Calculated properties

theta-aluminum oxide, silicon atom occupying an aluminum lattice site paired with a silicon atom occupying an aluminum lattice site, charge 0, Cs symmetry, atom: the other of the defect's two Si, with 4 O and 1 Si as neighbours by RPBE at r2SCAN's lattice -> highest local vibrational mode (LVM) frequency with only this atom allowed to move 549 1/cm
a-InZnO (In:Zn = 2:1), O atom (bonded to 4 In; 3.27 Å from the defect) at an O vacancy (charge 0; the missing O was bonded to 4 In; nearest metals In at 2.0 Å, In at 2.0 Å, In at 2.5 Å, In at 2.6 Å and In at 3.3 Å) by r²SCAN (remark: not checked against measurements; a learned potential made the glass; it may ionize in a larger cell; includes a lasting rearrangement of the glass; with the core hole its sign may differ) -> O 1s BE shift (initial state only) vs. mean O BE of the defect-free film 0.12 eV, initial-state O 1s core-level binding energy shift relative to the same atom in the defect-free structure 0.20 eV
a-GaZnO (Ga:Zn = 1:1), O atom (bonded to 3 Ga at 1.86 to 1.99 Å), undefected host, quenched structure no. 6 by LAK on r2SCAN geometries (remark: such values missed their lab check; a learned potential made the glass) -> ¹⁷O NMR quadrupolar coupling parameter C_Q 5.33 MHz
Si–Si bond-breaking reaction between HF2⁻ and SiF3-Si(SiH3)(GeH3)2, a cluster model for SiGe, in water, 3 additional explicit H₂O, etchant at 1 mol L⁻¹, associative reaction path by PBE0-D3(BJ)/SMD//B3LYP-D4 (remark: this method missed its lab check; a lower path may exist) -> overall free-energy barrier ΔG‡ (25 °C, largest climb from the reactants or any earlier minimum) 40.0 kJ mol⁻¹, log10 of the reaction rate per bond in 1/s from the Eyring equation at 25 °C with 1 M etchant 5.8
WC (tungsten carbide) (P-6m2, no. 187), WC structure, uniaxial tensile stress along [0001] superimposed on a constant 8 GPa hydrostatic pressure, stress and strain measured from the pressurized state by r²SCAN (remark: past the first instability in r2SCAN) -> lowest vibrational frequency of a small supercell strained 15% in tension (rigid translations removed, imaginary shown as negative) -7.57 THz, lowest vibrational frequency of a small supercell strained 22.5% in tension (rigid translations removed, imaginary shown as negative) -11.11 THz
gaseous Zn(NHtBu), name: (tert-butylamido)zinc by binary-encounter-Bethe (BEB) theory on G0W0 levels//ωB97X-D3(BJ) (remark: not checked against measurements) -> electron-impact total ionization cross section (TICS) at 8 eV 0.0484 Å², electron-impact total ionization cross section (TICS) at 10 eV 0.599 Å², electron-impact total ionization cross section (TICS) at 12 eV 1.24 Å², electron-impact total ionization cross section (TICS) at 15 eV 3.06 Å², electron-impact total ionization cross section (TICS) at 20 eV 6.77 Å², electron-impact total ionization cross section (TICS) at 30 eV 12.1 Å²
brookite TiO2(111) (Pbca, free-standing slab, 4 cation layers), planes indexed using lattice constants 9.2, 5.4, 5.1 Å, after adsorption of 7 H2O on each face of the 74 Å² cell by r2SCAN+rVV10 (remark: not checked against measurements) -> mean bond length in cation plane 1 from each surface, averaged over both sides 1.938 Å, mean bond length in cation plane 2 from each surface, averaged over both sides 1.943 Å
Ru(0001), with a quarter layer of O in hcp hollows (2×2), band of the antisymmetric N-C stretch of CH3 bonded to N (mixed with the rock of CH3 bonded to N; the lower in wavenumber of 2 such; 2 modes per cell) at the reacting site after the step Ti(NMe2)4 → Ti(NMe2)3* + NMe2*, 1.0 nm² cell by rev-vdW-DF2 (remark: such values missed their lab check in r2SCAN+rVV10; the product may have lower forms) -> intensity-weighted mean harmonic frequency 1009 1/cm
a 3-atom Re cluster on bare Ge(100), with buckled dimers (p(2×2)), lowest form found, including any reaction with the surface by rev-vdW-DF2 (remark: the same calculation in r2SCAN+rVV10 missed its lab check; may include a change of the surface itself; an atom lies within the surface; the lowest form lies wholly beneath the top layer; it reacts with the surface, and a lower structure may well be missing) -> energy per atom relative to the bulk metal 1.15 eV, binding energy per atom relative to free atoms (positive = bound) 6.94 eV
non-crystalline GeSe2, reaction Se-Se + H2S → Se-SH + H-Se of one molecule with one Se-Se bond, at one 2.34 Å bond picked for a low transition state and for a low product, with the attacked Se bonded to 1 Se and 1 Ge, and the leaving Se to 1 Se and 1 Ge at an angle of 101° to the bond by r2SCAN+rVV10 (remark: a learned potential made the glass; counted from a lower form of the glass) -> zero-point shift in the energy of the molecular precursor state at the bond (free gas and empty glass as reference) 0.06 eV, ΔE_ZPE for the reaction (starting from the free gas and the empty glass) 0.04 eV
4H-silicon carbide, magnesium atom occupying a silicon lattice site paired with the carbon self-interstitial, 4H host, defect with charge -1 and Cs point-group symmetry by HSE06 at r2SCAN's lattice -> C–C bond length at the defect 1.274 Å
ZrSi2 (zirconium disilicide) (Cmcm, no. 63), vacancy-mediated migration of vanadium, replacing Zr, paired with a vacancy on the Zr sublattice, axis lengths c < a < b by PBEsol on r2SCAN geometries (remark: not checked against measurements) -> binding energy of the solute–vacancy pair (positive values mean binding) 0.34 eV
silicon-rich hydrogenated amorphous silicon nitride (SiN:H) with 13% H (modelled as Si52N56H16), one H2 molecule, at one cell's bottleneck, in a ring of 9 Si and 5 N atoms, centred 1.3 Å from the nearest atom of the undisturbed glass, closest contact H to H 1.91 Å by rev-vdW-DF2 on r2SCAN+rVV10 geometries (remark: not checked against measurements; the glass is a bond-switching model) -> permeation energy barrier ΔE_perm (top of the easiest pathway through the glass, with the free gas as zero) 1.21 eV, E_a for diffusion (highest transition state on the easiest route through the glass vs. the most stable site) 1.36 eV
near-interface Ga dangling bond (three N neighbours) with an extra H, Si3N4 on polar-face Al0.25Ga0.75N, 0.6 Å from interface 1 on the Al0.25Ga0.75N side, metal-face Al0.25Ga0.75N(0001) in contact with Si3N4 by HSE06 (remark: one site in one model; a lower structure may be missing; a form with H as a separate proton is probably lower; not checked against measurements) -> H dissociation energy to an interstitial site 5.8 Å into Al0.25Ga0.75N, E_F at E_V of Al0.25Ga0.75N (positive if bound) -3.43 eV
Ge4SeS3 (P-1, no. 2), calcium atom occupying a germanium lattice site, ordered alloy, Wyckoff position 2i, coordinated by 3 S at an average distance of 2.44 Å by r2SCAN+rVV10 -> net atomic charge of Ca from Bader analysis, defect charge state 0 1.52 e
amorphous InGaZnO_x (In/Ga/Zn molar ratio 4/1/1), In atom (bonded to 5 O at 2.06 to 2.30 Å), undefected host, quenched structure no. 6 by LAK on r2SCAN geometries (remark: such values missed their lab check, which had only other elements; a learned potential made the glass) -> C_Q (e²qQ/h) of ¹¹⁵In -288 MHz
amorphous InGaZnO_x (In/Ga/Zn molar ratio 5/1/6), O vacancy with one H 2.7 Å away (charge 0; as H on metal; the missing O was bonded to 2 In and 2 Zn; the metals nearest to the vacant site are In at 2.0 Å, Zn at 2.0 Å, In at 2.2 Å, Zn at 2.7 Å and Ga at 3.6 Å) by HSE06 on r2SCAN geometries (remark: not checked against measurements; a learned potential made the glass; this form is never the stable one in HSE06) -> standard deviation of the complete electron paramagnetic resonance line shape from hyperfine coupling to indium, gallium and hydrogen nuclei 497.3 mT, second-moment width √M_2 of the full In, Ga and H ESR hyperfine envelope omitting the nucleus with the largest share of M_2 12.8 mT, unpaired-spin participation ratio relative to the cell size (about 160 atoms) 0.026
SiClI2 adsorbed on the Si-terminated HfSi(210) surface (b < c < a) by rev-vdW-DF2 (remark: some starts fell apart, so it may be short-lived) -> net atoms-in-molecules (AIM) charge of the adsorbate -0.73 e, adsorbate-induced work function change, one adsorbate per 1.07 nm² 0.42 eV, highest harmonic wavenumber of the adsorbate 469 1/cm
borosilicate glass with an atomic ratio B:Si = 4:15 (modeled as Si30B8O72), one CO2 molecule by r2SCAN+rVV10 (remark: not checked against measurements; the glass is a bond-switching model; in some cells a lower site may be missing) -> solution energy E_sol at the lowest-energy site (gas-phase reference, negative = bound, median over 5 simulation cells) -0.49 eV, incorporation energy with zero-point correction at the most stable site (from the free gas, negative if exothermic, median over 5 cells) -0.47 eV
gaseous MgH(OMe), name: hydrido(methoxo)magnesium by binary-encounter-Bethe (BEB) theory on G0W0 levels//ωB97X-D3(BJ) (remark: not checked against measurements) -> electron-impact total ionization cross section (TICS) at 70 eV 8.43 Å², electron-impact total ionization cross section (TICS) at 100 eV 8.08 Å², electron-impact total ionization cross section (TICS) at 200 eV 6.30 Å², electron-impact total ionization cross section (TICS) at 500 eV 3.66 Å², electron-impact total ionization cross section (TICS) at 1000 eV 2.21 Å²
antipolar orthorhombic (Pbca) HfO2 co-doped with 3.12 cat.% Y and 3.12 cat.% P, no applied stress, one SQS realization with cell contents Hf30YPO64 by LDA (remark: not checked against measurements) -> shortest pseudocubic lattice parameter 4.955 Å, median of the three pseudocubic lattice parameters 5.026 Å, max(a_pc, b_pc, c_pc) 5.193 Å
amorphous In-Ga-Zn oxide (In:Ga:Zn = 2:3:1), Ga atom (bonded to 4 O; 3.86 Å from the defect) at interstitial H (charge +1; as a hydroxyl; nearest metals Zn at 2.3 Å, Ga at 2.6 Å, In at 2.6 Å, In at 2.7 Å and Ga at 2.9 Å) by r²SCAN (remark: not checked against measurements; a learned potential made the glass; without the cell's charged background, about 0.2 eV higher per unit of positive charge; with the core hole its sign may differ) -> Ga 1s BE shift (initial state only) vs. mean Ga BE of the defect-free film -0.48 eV, initial-state Ga 1s core-level binding energy shift relative to the same atom in the defect-free structure 0.10 eV
formation of CH3* and H* from adsorbed CH4 on (010)-oriented ScSi with Sc/Si surface termination (Miller indices for c < a < b) by r2SCAN+rVV10//rev-vdW-DF2 (remark: not checked against measurements) -> reaction energy relative to isolated adsorbed species, without coadsorbate interactions -0.01 eV
a-InGaO (In:Ga = 3:1), O atom (of those within 4 Å) whose 1s level changes most at an O vacancy (charge +2) by LAK ΔSCF on r2SCAN geometries (remark: not checked against measurements; a learned potential made the glass; without the cell's charged background, about 0.2 eV higher per unit of positive charge; some sites aren't minima in HSE06; some sites include a lasting rearrangement of the glass) -> mean O 1s core-level binding-energy shift over 35 sites (relative to the O mean in the defect-free film) 0.41 eV, XPS binding-energy shift of O 1s from the oxygen average in the defect-free film (lowest value among 35 sites) -0.54 eV, highest O 1s core-level shift among 35 sites, relative to the mean O 1s binding energy of the defect-free film 1.13 eV, O 1s core-level shift (CLS) from the mean O 1s binding energy of the defect-free film, averaged over the 7 sites with 2 In and 1 Ga nearest neighbours 0.29 eV, O 1s core-level shift (CLS) from the mean O 1s binding energy of the defect-free film, averaged over the 6 sites with 2 In and 2 Ga nearest neighbours 0.81 eV, mean O 1s core-level binding-energy shift over the 6 sites bonded to 3 In (relative to the O mean in the defect-free film) -0.11 eV